Calculated properties

RaZnAm2S5 in I4/mcm was studied in DFT-r2SCAN, where its formation energy from the elements equals -1.82 eV/atom. Within DFT-r2SCAN, Pt6Fe5Mn in Cmmm is found to have a formation energy from the elements of -0.39 eV/atom. C24H18N6O2 in P-1 was studied in r2SCAN+rVV10, where its formation energy from the elements equals -0.04 eV/atom. Cu9Mg2Eu in P63/mmc was studied in DFT-r2SCAN, where its formation energy from the elements equals -0.13 eV/atom. NiBi3Ba4O12 in Im-3m was studied in r2SCAN+U, where its formation energy from the elements equals -2.01 eV/atom. CdHgTlCl5 in C2/c was studied in r2SCAN+rVV10, where its formation energy from the elements equals -1.12 eV/atom. PtPd4Fe3 in Pmma was studied in DFT-r2SCAN, where its formation energy from the elements equals -0.15 eV/atom. CdC7H2O6·3H2O in P1 was studied in DFT-r2SCAN, where its formation energy from the elements equals -0.82 eV/atom. Within DFT-r2SCAN, La7Sb in Fm-3m is found to have a formation energy from the elements of -0.32 eV/atom. W2H3P4O16 in P1 was studied in r2SCAN+U, where its formation energy from the elements equals -2.10 eV/atom. Within DFT-r2SCAN, Sr2CaF6 in Immm is found to have a formation energy from the elements of -4.23 eV/atom. BiPd2Hf in P4/mmm was studied in DFT-r2SCAN, where its formation energy from the elements equals -0.56 eV/atom. Within DFT-r2SCAN, Sc2La2O5 in Imma is found to have a formation energy from the elements of -3.46 eV/atom. Sn2AgTeSe2 in Cmc21 was studied in r2SCAN+rVV10, where its formation energy from the elements equals -0.23 eV/atom. Within r2SCAN+rVV10, C10H7Br5O2 in Cc is found to have a formation energy from the elements of -0.13 eV/atom. Within DFT-r2SCAN, MgBiCaO4 in Imma is found to have a formation energy from the elements of -2.15 eV/atom.